DFT results

At the PET-OMAD-S (machine-learned potential) level, yttrium zirconium nitride (Y2ZrN3) (P-3m1, No. 164) (pressurized to 4 GPa) shows a lowest optical phonon at the zone centre (negative if imaginary) of 141.1 cm⁻¹. At the r2SCAN level, B2NP (R3m, No. 160) (+3% equibiaxial strain in (10-10)) shows a lowest optical phonon at the zone centre (negative if imaginary) of 311.5 cm⁻¹. According to Stillinger-Weber (force field), Cd2ZnSeTe2 (Cm, No. 8) has a lowest optical phonon at the zone centre (negative if imaginary) of 69.30 cm⁻¹. According to PBEsol, Au2PdSn (I-4m2) has a lowest optical phonon at the zone centre (negative if imaginary) of 59.27 cm⁻¹, a resistivity from phonons at 300 K (in the basal plane) of 26.54 μΩ cm, a resistivity from phonons at 300 K (along c) of 25.19 μΩ cm, an electron-phonon coupling constant λ of 0.786 and an electrons' mean free path at 300 K of 4.536 nm. At the LDA level, potassium indium oxide (KInO2) (P63/mmc, No. 194) (-1% equibiaxial strain in (11-20)) shows a lowest optical phonon at the zone centre (negative if imaginary) of 61.48 cm⁻¹. According to PBEsol, MgBeGeSiAs4 (I-4, No. 82) has a lowest optical phonon at the zone centre (negative if imaginary) of 81.04 cm⁻¹. At the PBEsol level, intermetallic NiAuSn2 (P-3m1, No. 164) shows a lowest optical phonon at the zone centre (negative if imaginary) of 89.45 cm⁻¹. At the HSE06 level, Rb3BAs2 (C2/c) (at 4.5 GPa) shows a lowest optical phonon at the zone centre (negative if imaginary) of 45.99 cm⁻¹. At the SevenNet-l3i5 (machine-learned potential) level, B19 TiPd (Pmma) (+1.12% shear strain between [001] and [100]) shows a lowest optical phonon at the zone centre (negative if imaginary) of 67.65 cm⁻¹. According to HSE06, cadmium lead selenide (CdPb2Se3) (P-3m1, No. 164) (with the lattice vectors of MgPb2Se3) has a lowest optical phonon at the zone centre (negative if imaginary) of 49.65 cm⁻¹. At the PBEsol level, Cu2SnS3 (Cc) (+0.5% uniaxial strain along [001]) shows a lowest optical phonon at the zone centre (negative if imaginary) of 55.94 cm⁻¹. At the r2SCAN level, hexagonal Gd2O3 (P-3m1) (+3.38% shear strain between [1-100] and [0001]) shows a lowest optical phonon at the zone centre (negative if imaginary) of 103.4 cm⁻¹. According to HSE06, intermetallic CoPt2Ni (P2/m, No. 10) (+2.4% (001) biaxial strain, out-of-plane dimension fixed) has a lowest optical phonon at the zone centre (negative if imaginary) of 95.17 cm⁻¹. At the r2SCAN level, Zr3PdPt2Zn3In3 (Imm2, No. 44) (pressurized to 10 GPa) shows a lowest optical phonon at the zone centre (negative if imaginary) of 37.92 cm⁻¹. At the HSE06 level, RuAgZn2 (Fm-3m) shows a lowest optical phonon at the zone centre (negative if imaginary) of 158.7 cm⁻¹. According to HSE06, HgSc2SeTe3 (P1, No. 1) has a lowest optical phonon at the zone centre (negative if imaginary) of 27.55 cm⁻¹.